compound  space group  system  method  remark  computed band gap [eV]  lab value
HfPd  P4/nmm  biaxially strained by +3% in the (110) plane  v2-sregTM  -  0.00  -
YFe2S6  P-31m  -  LDA  -  0.00  -
ZrRuCoAl  F-43m  -  HISS  doubtful: the cell isn't fully relaxed  0.97  -
La4AlSbSe2  P2/m  -  HISS  -  0.00  -
CsBe4As3  P4/mmm  uniaxial strain ε = +1.5% along [001]  HSE06  -  1.09  -
FeCo10Ni  Pmm2  at 20 GPa  PBEsol  -  0.00  -
In3Ga2As2Sb3  C2  using the In3Ga2P2Sb3 cell parameters  evGW0@r2SCAN  -  0.90  -
Pb4SnS4Te  I4mm  uniaxial strain ε = -0.5% along [100]  HSE06  -  0.83  -
Sr4Pd8Bi3Sb  Fmm2  biaxially strained by -1.5% in the (010) plane  HSE06  -  0.00  -
β-ZrSi  Cmcm  +2.25% axial strain along [100] at fixed cross-section  r2SCAN  -  0.00  unstrained ZrSi (phase not stated): band gap = 0 eV (metallic, no gap)
Zn3InBiSe6  R3  -  MS2  -  1.39  -
ZrVCu2Ga4  P4mm  uniaxial strain ε = +1.5% along [100]  HSE06  -  0.00  -
FrK2NbO4  I-42m  shear strain of +3% between the [110] and [001] directions  B3PW91  -  5.50  -
Sc2TiN3  I4/mmm  -  HSE06  -  0.00  -
Ga3SbSe2Te4  Pm  -  rSCAN  -  0.54  -
Ni3Au2AgBi2  Amm2  -  HSE06  -  0.00  -